compound, space group, functional, relative energy vs. the P1 polymorph [meV/atom]
SiO2, "I41/amd, no. 141", BKS (force field), -310.7